Computed values

When cubic SrTiO₃ (-1% [001] uniaxial strain) is calculated with PET-OMAD-S (machine-learned potential), the softest optical mode frequency at q = 0 (negative if unstable) is -83.12 cm-1.
We ran PET-OMat-S (machine-learned potential) on tetragonal NbZrSi₂O₈ (space group I4̄m2) (ε = +3.6% along [001], all other strain components zero) and found that its strain energy per atom is 19.08 meV/atom and its tension-positive uniaxial stress is 14.53 GPa.
When monoclinic ordered In₀.₅Al₀.₅BSb₂ (space group Cm) (biaxial ε∥ = -1%, (001) plane) is calculated with PBEsol, the calculated energy band gap is 0.00 eV.
When tetragonal AgAuRe₂O₈ (space group I4̄) is calculated with r2SCAN, the calculated Eg (direct) is 1.379 eV.